## 3-hexyne adsorbed on dried amorphous SiO2, with strained, exposed Si and 1.4 free OH per nm², coverage 0.69 per nm², intact
ωB97M-V//r²SCAN+rVV10 results
remark: the same calculation in r2SCAN+rVV10 missed its lab check; one small patch, and a learned potential made the glass; the surface is metastable, as it has a lower form; at best metastable, as a reacted form is lower in r2SCAN+rVV10
adsorption energy (negative if bound): -0.89 eV